Calculated properties

We ran GGA-PBEsol on the band of the C-C stretch of CH3 bonded to C (mixed with the N-C stretch of CH3 bonded to N; rock of CH3 bonded to C; the lower in wavenumber of 2 such; one mode per cell) at the reacting site after the step O-H* + Hf(NEtMe)4 → O-Hf(NEtMe)3* + HNEtMe on Ge(100)-(2×1), with one OH and one H on each dimer, and every OH on the same side of the row (1.3 nm² cell) (remark: the product may have lower forms) and found that its band position (harmonic approximation) is 991 cm⁻¹.

When the carbon–nitrogen complex (CSi–NO) in alpha-quartz SiO$_2$ in P3$_2$21, #154 (charge 0, C1 symmetry, local vibrational mode: the 3rd highest of 4, in a phonon gap) is calculated with RPBE at r²SCAN's lattice (remark: its lab check passed, but had no case like this; may lie within the host's longitudinal optical band), the harmonic wavenumber ν̃ is 859 cm⁻¹.

We ran PBEsol at r²SCAN's lattice on the germanium–nitrogen complex (Ge$_\text{Si}$–N$_\text{i}$) in Si-I (charge +1, Cs symmetry, local vibrational mode: the highest of 2, mainly a stretch of Si-N) and found that its harmonic frequency calculated in the 64-atom host supercell with one k-point is 849 cm⁻¹.

We ran r²SCAN on the magnesium–silicon complex (MgZn–SiGa) in InGaZnO$_4$ in P2/m, #10 (Ga and Zn ordered in rows, charge +1, C1 symmetry, local vibrational mode: the highest of 4, mainly a stretch of O-Si) (remark: its lab check passed, but had no case like this) and found that its harmonic wavenumber ν̃ is 911 cm⁻¹, its ω$_{harm}$ (defect ²⁸Si → ³⁰Si) is 899 cm⁻¹ and its ω$_{harm}$ (¹⁶O→¹⁸O, one O at 1.63 Å from defect Si) is 886 cm⁻¹.

We ran RPBE at r²SCAN's lattice on C on Al's site next to Zn on Al's site in alpha-Al2O3 in R-3c (charge +2, C1 symmetry, local vibrational mode: the 3rd highest of 3, mostly of atoms other than the defect's C) (remark: its lab check passed, but had no case like this) and found that its harmonic wavenumber ν̃ is 1033 cm⁻¹.

When the band of the rock of OH2 bonded to Al (3 modes per cell) on AlN(0001) surface with 75% of the surface Al sites terminated by OH and 25% by H$_2$O (lateral cell size 1.0 nm²) is calculated with rev-vdW-DF2 (remark: the slab has an unscreened polarization field), the intensity-weighted centroid of the harmonic frequencies is 1128 cm⁻¹.

We ran HSE06 at r²SCAN's lattice on the tantalum–hydrogen complex (Ta$_\text{Hf}$–H$_\text{i}$) in ordered Hf$_{0.5}$Zr$_{0.5}$O$_2$ in Pc, #7 (polar orthorhombic phase, Hf and Zr in alternate (001) planes, charge -2, C1 symmetry, local vibrational mode: the highest of 3) and found that its harmonic wavenumber ν̃ is 1836 cm⁻¹.

When the silicon–silicon complex (SiHf–SiHf) in baddeleyite-type HfO$_2$ (charge 0, C1 symmetry, local vibrational mode: the 2nd highest of 2, mainly a stretch of O-Si) is calculated with r²SCAN (remark: its lab check passed, but had no case like this; may lie within the host's longitudinal optical band), the harmonic wavenumber ν̃ is 867 cm⁻¹, the mode wavenumber in the harmonic approximation when both Si atoms in the defect are ³⁰Si rather than ²⁸Si is 859 cm⁻¹ and the ω$_{harm}$ (¹⁶O→¹⁸O, one O at 1.66 Å from defect Si) is 846 cm⁻¹.